Compound & System & Theory & Remark & Result \\
\hline
clean (100)-oriented TiN surface & MoO2Br2 adsorbed on a full inhibitor layer of acetic acid (bound by AcOH → C2H3O2* + ½ H2; 5.6 per nm²), less one molecule per cell,, slab cell with a surface area of 1.78 nm² & r²SCAN+rVV10 & - & nearest-neighbour distance from the molecule's O to surface Ti 1.96 angstrom; precursor Mo height above the top non-hydrogen atom of the undisturbed layer -1.1 angstrom; q$_{Bader}$ of the adsorbed molecule -1.05 e \\
ruthenium (0001) surface with an ordered (2×2) oxygen adlayer in hcp hollows at 1/4 monolayer coverage & reaction HfCl4 → HfCl3* + Cl* at a full inhibitor layer of butanethiol (bound by BuSH → C4H9S* + ½ H2; 5.7 per nm²), slab cell with a surface area of 1.76 nm² & rev-vdW-DF2//r²SCAN+rVV10 & not checked against measurements; the inhibitors move aside, over an unknown barrier & reaction energy to the adsorbed products, relative to the separated reactants 1.74 eV \\
Co(0001) at full monolayer H* coverage on fcc sites & bis(ethylcyclopentadienyl)ruthenium adsorbed, slab cell with a surface area of 0.84 nm² & RPBE//r²SCAN+rVV10 & not checked against measurements; crowded by its periodic images & adsorption energy of the intact molecule, negative when bound 0.33 eV \\
amorphous HfO2 with 6.7 OH per nm² & reaction [C4H9S]* + InMe3 → Me* + [C4H9S]InMe2 (InMe3 = trimethylindium) at a full inhibitor layer of butanethiol (bound by BuSH + OH* → C4H9S* + H2O; 3.3 per nm²), less one molecule per cell,, 1.19 nm² cell, gas at 10 Pa & transition-state theory on r²SCAN+rVV10 & not checked against measurements; no saddle was found; one patch of a glass that a learned potential made; the products lie above the transition state; with estimated vibrations & log10(net TOF / s⁻¹) at 150 °C, without competing reactions -14.9; log10(net TOF / s⁻¹) at 250 °C, without competing reactions -11.0; log10(net TOF / s⁻¹) at 350 °C, without competing reactions -8.3 \\
bare W(110) & reaction C4H11Si* → C4H9* + H2Si* at a full inhibitor layer of butylsilane (bound by SiH3(nBu) → SiC4H11* + ½ H2; 4.7 per nm²), 1.48 nm² cell & r²SCAN+rVV10 & - & QTAIM charge of the reacting W atom at the transition state 0.42 e; QTAIM charge of the reacting Si atom at the transition state 1.15 e; QTAIM charge of the reacting C atom at the transition state -0.42 e \\
molybdenum (110) surface with an ordered (2×1) oxygen adlayer in three-fold hollows at half-monolayer coverage & reaction O-[C3H9Si]* + Hf(NMe2)4 → O-Hf(NMe2)3* + [C3H9Si]NMe2 (Hf(NMe2)4 = tetrakis(dimethylamido)hafnium) at a full inhibitor layer of (dimethylamino)trimethylsilane (bound by SiMe3(NMe2) → SiC3H9* + C2H6N*; 1.1 per nm²), slab cell with a surface area of 1.82 nm² & r²SCAN+rVV10 & not checked against measurements; other bonds change too & reaction energy to the adsorbed products, relative to the separated reactants -1.15 eV; reaction energy to the fully separated products, referenced to the separated reactants -1.26 eV \\
β-Si$_3$N$_4$(0001) with Si-H and NH surface densities of 6.0 and 6.0 nm⁻² & reaction Ru(dmbd)(CO)3 → Ru(dmbd)(CO)2* + CO (Ru(dmbd)(CO)3 = tricarbonyl(2,3-dimethylbutadiene)ruthenium), slab cell with a surface area of 1.50 nm² & r²SCAN+rVV10 & - & interatomic distance across the newly formed Ru–N bond in the relaxed product 2.42 angstrom \\
amorphous Ta$_2$O$_5$ (4.7 OH per nm²) after chemisorption of Mo(PhEt)2 as O-Mo(PhEt)(PhEt·H)* at O-H* sites, with no ligand released & reaction Mo(PhEt)(PhEt·H)* + H2 → MoH(PhEt)* + PhEt·H2, surface cell area 1.27 nm², p = 10 Pa & transition-state theory on optB88-vdW//r²SCAN+rVV10 & not checked against measurements; a lower path may exist; a structure isn't fully relaxed; includes a rearrangement of the surface; one patch of a glass that a learned potential made; the precursor's own reaction is doubtful; the reference surface isn't in its lowest form; the saddle may be that of another motion; the slab has a lower form; the surface rearranged as it relaxed & Arrhenius activation energy of the reaction from the adsorbed state at 250 °C 0.99 eV; log10 of the forward rate constant from the adsorbed state (s⁻¹) at 250 °C 3.7 \\
Si(100)-(2×1):NH$_2$,H (one pair per dimer, NH$_2$ confined to one side of the dimer row) & tetrakis(dimethylamido)hafnium adsorbed on a full inhibitor layer of butanethiol (bound by BuSH + NH2* → C4H9S* + NH3; 3.4 per nm²), slab cell with a surface area of 1.18 nm² & transition-state theory on r²SCAN+rVV10 & not checked against measurements; with estimated vibrations & log10 of the rate coefficient for molecular desorption in s⁻¹ at 150 °C 12.6 \\
SiO$_2$ (amorphous, Si-CH$_3$ surface density 4.1/nm²) & tetrakis(ethylmethylamido)hafnium adsorbed, slab cell with a surface area of 1.45 nm² & HSE06-D3(BJ)//r²SCAN+rVV10 & not checked against measurements; one patch of a glass that a learned potential made; the slab may have a lower form & adsorption energy of the intact molecule, negative when bound -1.02 eV \\
amorphous WO3 with 4.1 OH per nm² (a model of tungsten's native oxide) & tetrakis(dimethylamido)hafnium adsorbed on a full inhibitor layer of butylphosphonic acid (bound by BuPO3H2 + OH* → PC4H10O3* + H2O; 1.4 per nm²), 1.46 nm² cell, gas at 10 Pa & transition-state theory on rev-vdW-DF2//r²SCAN+rVV10 & not checked against measurements; one patch of a glass that a learned potential made; with estimated vibrations & log10 of the equilibrium fractional coverage by the intact molecule at 250 °C, ignoring reactions -9.1 \\
bare Cu(111) & reaction C4H9S* → C4H8S + H* at a full inhibitor layer of diethyl sulfide (bound by Et2S → C4H9S* + ½ H2; 2.7 per nm²), 1.48 nm² cell & transition-state theory on r²SCAN+rVV10 & this method missed its lab check on layers' densities and losses & log10 of the first-order rate constant for desorption of the gaseous product in s⁻¹ at 250 °C 9.1 \\